Calculated properties

* Si0.5Ge0.5(100)-(2×1), with one H on each dimer atom, reaction Si-H* + AlMe3 → Si-AlMe2* + CH4 (ligand exchange on a hydrogen-ended surface), 1.22 nm² cell: rev-vdW-DF2//r²SCAN+rVV10 (remark: not checked against measurements; one random arrangement of the alloy) forward reaction barrier from the adsorbed state 0.89 eV, transition-state energy relative to the separated reactants 0.42 eV, backward barrier from the adsorbed products 1.30 eV, E_a,overall incl. desorption (largest energy increase from any state to a later one) 0.89 eV
* α-cristobalite SiO₂(101) with a single-silanol density of 4.9 × 10^14 cm⁻², etch step (*CH2)(*O)2SiF + HF(g) → (*O)2SiF2 + *CH3 (HF breaking the Si-C back bond; CH2 in place of one of the site's O neighbours), 1.63 nm² cell: rev-vdW-DF2//r²SCAN+rVV10 (remark: r2SCAN+rVV10 missed its lab check on barriers) intrinsic barrier from the adsorbed state 2.32 eV, transition-state energy relative to the separated reactants 1.67 eV, E_b,rev 2.02 eV
* amorphous Si3N4, reaction Si-N + HF → Si-F + H-N of one molecule with one Si-N bond, at one 1.78 Å bond picked for a low transition state, with the attacked Si bonded to 4 N, and the leaving N to 3 Si at angles of 116° and 125° to the bond: PBE0-D3(BJ) on r²SCAN+rVV10 geometries (remark: barely checked against measurements; a learned potential made the glass; probably about 0.2 eV too low, to judge by coupled cluster on molecules; next to no barrier is left with zero-point energy; the attacked bond doesn't fully break) activation energy relative to the molecule's lowest-energy state next to the bond 0.11 eV
* stepped Si(001)-(2×1) with nonrebonded SB steps, H-terminated except at the reaction site, reaction SiH2Cl2(g) → SiHCl2* + H* (dissociative adsorption) at two neighbouring atoms of a step's edge (bare Si and bare Si), 4.73 nm² cell: r²SCAN+rVV10 (remark: this method missed its lab check on barriers; a spin crossing wasn't calculated) forward reaction barrier from the adsorbed state 0.31 eV, transition-state energy relative to the separated reactants -0.05 eV, energy barrier of the reverse step 2.34 eV, effective energy barrier (largest climb from any state to any later state on the path) 0.31 eV